Calculated properties

Sc2Pd3Zn (space group P-3m1) by DFT-r2SCAN => resistivity–mean free path product along the worst axis 13.6 ×10⁻¹⁶ Ω m²
Eu2CdZn (space group P4/mmm) by DFT-r2SCAN => resistivity–mean free path product along the worst axis 22.5 ×10⁻¹⁶ Ω m²
SrIrPdIn2 (space group P4/nmm) by DFT-r2SCAN => resistivity–mean free path product along the worst axis 24.1 ×10⁻¹⁶ Ω m²
SrPd12Si6 (space group R-3m) by DFT-r2SCAN => resistivity–mean free path product along the worst axis 21.4 ×10⁻¹⁶ Ω m²
Nb2Pd3 (space group I4/mmm) by DFT-r2SCAN => resistivity–mean free path product along the worst axis 15.3 ×10⁻¹⁶ Ω m²
LaTaNbIr2 (space group I-4m2) by DFT-r2SCAN => resistivity–mean free path product along the worst axis 21.3 ×10⁻¹⁶ Ω m²
LaMnFeP2 (space group I-4m2) by DFT-r2SCAN => resistivity–mean free path product along the worst axis 54.2 ×10⁻¹⁶ Ω m²
Fe3Cr2Sn(PO4)6 (space group P1) by r2SCAN+U => resistivity–mean free path product along the worst axis 986 ×10⁻¹⁶ Ω m², spin polarisation of the current -56 %